First-principles data

Compound & Symmetry & Case & Method & Remark & Result \\
\hline
the gas-phase reaction Sc(vinyl)Cl2 → ScCl2 + vinyl & - & - & a collision-limit estimate on r2SCAN-D4//PBE0-D3(BJ) & not checked against measurements & log10 of an upper bound on the high-pressure rate constant in s⁻¹ (200 °C) -17.4; log10 of an upper bound on the high-pressure rate constant in s⁻¹ (300 °C) -11.1; log10 of an upper bound on the high-pressure rate constant in s⁻¹ (400 °C) -6.7 \\
a-InGaZnO (In:Ga:Zn = 1:1:4) & - & O atom (bonded to 1 In and 3 Zn; 2.77 Å from the defect) at an O vacancy holding one H (charge +1; as H on metal; the missing O was bonded to 1 Ga and 3 Zn; nearest metals Ga at 1.7 Å, Zn at 1.9 Å, Zn at 2.5 Å, Zn at 2.6 Å and Zn at 3.2 Å) & LAK on r2SCAN geometries & such values missed their lab check; a learned potential made the glass; includes a lasting rearrangement of the glass & quadrupole coupling C_Q of ¹⁷O -2.49 MHz \\
adsorbed CH2CHCCH on Ir(211) & - & - & detailed balance with unit sticking on r2SCAN+rVV10//rev-vdW-DF2 & the same calculation in rev-vdW-DF2 missed its lab check on binding energies & log10 of the desorption rate constant in s⁻¹ (200 °C) -31.0; log10 of the desorption rate constant in s⁻¹ (300 °C) -22.1; log10 of the desorption rate constant in s⁻¹ (400 °C) -15.9 \\
gas-phase reaction [CH3][N]1[SiH]2[N]([CH3])[C]12[CH3] → [CH3][N]1[SiH]2[N][C]12[CH3] + CH3 & - & - & ωB97M-V//PBE0-D3(BJ) & - & reaction enthalpy at 298 K 285.1 kJ/mol \\
bare Ru(0001) surface & - & reaction Ru(tmm)(CO)3 → C7H5O3Ru* + H* (by C-H scission; Ru(tmm)(CO)3 = tricarbonyl(trimethylenemethane)ruthenium) at a full inhibitor layer of (dimethylamino)trimethylsilane (bound by SiMe3(NMe2) → SiC5H14N* + ½ H2; 1.9 per nm²), 1.57 nm² cell & r2SCAN+rVV10 & not checked against measurements; the inhibitors move aside, over an unknown barrier & reaction energy (from the separated reactants to the adsorbed products) -2.52 eV \\
H-covered Si(110) & - & reaction Si3H8(g) + H* → Si2H5* + SiH4(g) (exchange with a surface group; the molecule's Si atom gives one of its own H atoms to the leaving group, and takes the surface's) at a surface Si atom, 1.25 nm² cell & rev-vdW-DF2//r2SCAN+rVV10 & not checked against measurements & adsorption energy before reaction (negative if bound) -0.35 eV; reaction energy (from the separated reactants to the separated products) -0.25 eV; reaction energy (from the separated reactants to the adsorbed products, before desorption) -0.41 eV; desorption energy of the gaseous product 0.17 eV \\
α-quartz silicon(IV) oxide & P3221, trigonal & Pb_Si, in its lowest form at each charge & DD-r2SCAN & not checked against measurements & relaxation volume (charge -1, Fermi level at the valence band top) 29.3 Å³; relaxation volume (charge -1, Fermi level at the conduction band bottom) 8.7 Å³ \\
Cu(acac)2 adsorbed on Al-terminated θ-CuAl2(001) precovered with 21.9 Cu per nm² & - & 1.83 nm² cell, acac: acetylacetonate & r2SCAN+rVV10//rev-vdW-DF2 & the same calculation in rev-vdW-DF2 missed its lab check on clean surfaces; the surface itself rearranges; the layer rearranges into a lower form than its reference; an adsorbed state may be short-lived; it may split as it lands; the layer is metastable & adsorption energy (negative if bound) -4.28 eV \\
surface reaction CH3C(CH2)CH2(ads) + O(ads) → CH3C(CH)CH2(ads) + OH(ads) on W(110) & - & - & rev-vdW-DF2 & this method missed its lab check & activation barrier from the separately adsorbed reactants 1.39 eV \\
GaN(0001), with OH on three in four of the top Ga atoms and H2O on the rest & - & (dimethylamino)trimethylsilane adsorbed, 1.05 nm² cell & r2SCAN+rVV10 & not checked against measurements; the polar slab has an unscreened field; the slab has a lower form & molecular adsorption energy (negative if bound) -0.67 eV \\
bare Cu(111) surface & - & reaction [C2H3O2]* + Ta(NMe2)5 → NMe2* + [C2H3O2]Ta(NMe2)4* (Ta(NMe2)5 = pentakis(dimethylamido)tantalum) at a full inhibitor layer of acetic acid (bound by AcOH → C2H3O2* + ½ H2; 6.7 per nm²), less one molecule per cell,, 1.48 nm² cell & rev-vdW-DF2//r2SCAN+rVV10 & not checked against measurements; a surface atom is drawn up, over an unknown barrier; from a constrained structure, not a true saddle; the constraint may raise the top & transition-state energy (relative to the separated reactants) 1.14 eV; activation barrier (from the adsorbed state) 1.79 eV \\
near-interfacial V_O defect with one H atom added, a-Al2O3 on a-InGaZnO4 & - & 2.5 Å into the amorphous InGaZnO4 from interface 2 & r2SCAN & one site in one model; the passivant doesn't stay bonded at the defect; includes a wider rearrangement of the stack; its depth differs with its charge; not checked against measurements & binding energy (positive if bound) relative to interstitial H 4.7 Å into the amorphous InGaZnO4 (Fermi level at the CBM of amorphous InGaZnO4) 0.30 eV \\
perovskite SrHfO3:Ba (6 Ba_Sr per 8 f.u.) & - & one quasi-random cell, stress-free, space group Pmma, pseudocubic axes a ≤ b ≤ c, single domain at 0 K and fixed strain & LDA & not checked against measurements; its symmetry isn't settled & permittivity between fields of ±1 MV/cm (along b) 41.3; polarization induced by 1 MV/cm (along b) 3.57 μC/cm²; energy density stored at 1 MV/cm (along b) 1.78 J/cm³ \\
gas-phase dissociative ionization e⁻ + Ni(MeCp)(OH) → Ni(OH) + MeCp⁺ + 2 e⁻ & - & - & PBE0-D3(BJ)//ωB97X-D3(BJ) & not checked against measurements; a ground state's spin is unsure & thermochemical threshold energy at 0 K 11.32 eV \\
gas-phase ion-pair formation e⁻ + WO(OMe)2 → WO(OMe)⁻ + OCH3⁺ (rearranged) + e⁻ & - & - & r2SCAN-D4//ωB97X-D3(BJ) & not checked against measurements; a ground state's spin is unsure & thermochemical threshold energy at 0 K 11.05 eV \\
near-surface diffusion of atomic H into the Nb(110) slab & - & 1.6 H atoms/nm², from its most stable site on the surface to that up to 2.15 Å deep, no tunneling & RPBE + harmonic transition-state theory on rescaled rev-vdW-DF2 geometries and vibrations & - & log10 of the rate constant in s⁻¹ (200 °C) 3.2; log10 of the rate constant in s⁻¹ (300 °C) 4.9; log10 of the rate constant in s⁻¹ (400 °C) 6.1 \\
gaseous Hf(NMe2)2(NEtMe) & - & name: bis(dimethylamido)(ethylmethylamido)hafnium & ωB97M-V//ωB97X-D3(BJ) & not checked against measurements; more diffuse functions might bind the anion more & adiabatic electron affinity 0.12 eV; anion vertical detachment energy 0.17 eV \\
AsGaIn≡As• centre near the interface of Al2O3 on As-terminated In0.5Ga0.5As(001) & - & 1.3 Å into the In0.5Ga0.5As from interface 1, the upper As-terminated (001) face of In0.5Ga0.5As against Al2O3, total charge 0, reaction: As-H + H2O → As-OH + H2 & r2SCAN & one path at one site in one model; an end point may not be fully relaxed; more than one step, with one saddle converged; the path dips below its end; not checked against measurements & reverse barrier 1.15 eV \\
BN & F-43m & Ge on B's site at the coherent twin boundary on (111), a rotation twin, charge +1 & HSE06 on r2SCAN geometries & not checked against measurements & segregation energy (on the site nearest the fault plane, negative if bound, from the side of the polar fault on which the guest's energy is lower) -0.093 eV; segregation energy (on the lowest site near the fault, negative if bound, from the side of the polar fault on which the guest's energy is lower) -0.137 eV \\
amorphous gallium zinc oxide (Ga:Zn = 2:1) with self-trapped holes forming a peroxide defect of charge +2 & - & on atoms within a few Å of an O site at the top of the valence band, originally bonded to Ga at 1.82 Å, Zn at 1.90 Å, Zn at 1.94 Å, Fermi level at the conduction band minimum, against the perfect film & HSE06 (relaxed in HSE06) & a learned potential made the glass; not checked against measurements, and a related check on crystals missed; one site in one model & formation energy (charge +2) 4.56 eV \\
amorphous Ta2O5 with 4.7 OH per nm² & - & inhibitor layer of butylphosphonic acid (bound by BuPO3H2 + OH* → PC4H10O3* + H2O), 1.27 nm² cell & optB88-vdW//r2SCAN+rVV10 & r2SCAN+rVV10 missed its lab check on layers' densities and losses; one patch of a glass that a learned potential made; sensitive to the site; the slab has a lower form & reaction energy per added molecule (from 0 to 0.8 per nm²) -1.64 eV; reaction energy per added molecule (from 0.8 to 1.6 per nm²) -1.41 eV; reaction energy per added molecule (from 1.6 to 2.4 per nm²) -1.32 eV; reaction energy per added molecule (from 2.4 to 3.1 per nm²) -1.03 eV; reaction energy per added molecule (from 3.1 to 3.9 per nm²) -1.54 eV; reaction energy per added molecule (from 3.9 to 4.7 per nm²) -0.84 eV \\
N,N'-diisopropyl-N'',N''-dimethylguanidine adsorbed on hydroxylated α-Al2O3(0001), with 15.3 bridging OH per nm² & - & coverage 0.73 per nm², intact & r2SCAN+rVV10 & - & net Bader charge on the adsorbate 0.02 e; vacuum level shift on adsorption 0.03 eV \\
H3O⁺-promoted hydrolysis of the Si–N bond of the Si3N4 model cluster SiF3-N(SiH3)2 in water & - & 3 further explicit waters, etchant at 1 mol/L, associative path & DLPNO-CCSD(T)/CBS//B3LYP-D4 plus ωB97M-V/SMD solvation & this method missed its lab check & Gibbs energy of the fourth transition state relative to the separated reactants (Si-N breaks, 25 °C) 47.8 kJ/mol; Gibbs energy of the product complex relative to the separated reactants (25 °C) 5.9 kJ/mol \\
a-InGaZnO (In:Ga:Zn = 5:1:3) & - & In atom (bonded to 4 O; to 6 O without the defect; 2.77 Å from the defect) at an O vacancy (charge +2; the missing O was bonded to 3 In and 1 Zn; nearest metals Zn at 2.1 Å, In at 2.5 Å, In at 2.8 Å, In at 2.9 Å and Zn at 3.2 Å) & HSE06 on r2SCAN geometries & such values missed their lab check, which had only other elements; a learned potential made the glass; includes a lasting rearrangement of the glass & quadrupole coupling C_Q of ¹¹⁵In -309 MHz \\
amorphous In-Ga-Zn oxide (In:Ga:Zn = 1:3:2) & - & O atom (bonded to 1 In and 2 Ga; 1.89 Å from the defect) at interstitial H (charge -1; as a hydroxyl; nearest metals Zn at 2.6 Å, Ga at 2.6 Å, Ga at 2.7 Å, In at 3.3 Å and In at 3.3 Å) & HSE06 on r2SCAN geometries & such values missed their lab check; a learned potential made the glass; metals trap two of the electrons, and in HSE06 such forms are almost never as stable as charge +1 & quadrupole coupling C_Q of ¹⁷O 3.49 MHz \\
loss of O⁻ from VOCl2 on gas-phase electron attachment to leave neutral VCl2 & - & - & PBE0-D3(BJ)//ωB97X-D3(BJ) & not checked against measurements & thermochemical threshold energy at 0 K 4.14 eV \\
anatase TiO2 with 2 La for Ti and 1 O vacancy in 24 formula units & - & lowest arrangement found, stress-free, space group Pmm2 & r2SCAN+rVV10 & not checked against measurements; the anatase cell is partly reconstructed; its symmetry isn't settled & share of O in the valence band edge 0.87; share of Ti in the valence band edge 0.09; share of Ti in the conduction band edge 0.95 \\
S substituting for Al at the Σ5 (210)[001] symmetric tilt grain boundary in RuAl with the CsCl structure & - & substituting on the most open Al site, one solute atom per 1.19 nm² & r2SCAN & not checked against measurements & segregation energy from a substitutional site in bulk RuAl (negative if bound) 0.56 eV \\
Y,Ti-codoped t-Hf0.5Zr0.5O2 (P42/nmc) with 12.5% Y and 6.25% Ti on the cation sublattice and 3.12% of O sites vacant for charge compensation & - & stress-free, one quasi-random Hf13Zr13Y4Ti2O62 cell & r2SCAN+rVV10 & this method missed its lab check; the tetragonal cell is distorted, and is tetragonal only on average & mean static permittivity (at fixed strain) 34.1; lowest principal static permittivity (at fixed strain) 21.6; middle principal static permittivity (at fixed strain) 37.0; highest principal static permittivity (at fixed strain) 43.8 \\
Ir(cyclo[CCHCHCHCH])(C2H4)2 adsorbed on Si-terminated IrSi(011) (axes b < a < c) & - & - & RPBE//rev-vdW-DF2 & the same calculation in rev-vdW-DF2 missed its lab check & formation energy (against Ir(s), CH4(g) and H2(g)) 11.34 eV \\
amorphous InGaZnO4 quenched at 3 K/ps & - & O atom (neighbours Ga at 1.82 Å (which has 4 O), Ga at 1.87 Å (3 O), In at 2.08 Å (5 O); 2.58 Å from the defect) at an O vacancy holding one H (charge -1; as H on metal; the missing O was bonded to 1 In and 2 Ga; nearest metals Ga at 1.6 Å, In at 1.6 Å, Ga at 2.2 Å, In at 3.1 Å and Ga at 3.6 Å) & r2SCAN & such values missed their lab check; a learned potential made the glass; metals trap two of the electrons, and in HSE06 such forms are almost never as stable as charge +1 & quadrupole coupling C_Q of ¹⁷O 5.18 MHz; field-gradient asymmetry η 0.49 \\
the reaction TaBr3* → TaBr2* + Br* on Al-terminated Al3Ta(110) & - & - & rev-vdW-DF2 & - & Ta-Br distance in the transition state (breaking bond) 3.57 Å; magnitude of the transition state's imaginary frequency (rigid slab) 45 cm-1; net Bader charge on the adsorbate in the transition state -1.51 e; zero-point correction to the forward barrier -0.01 eV \\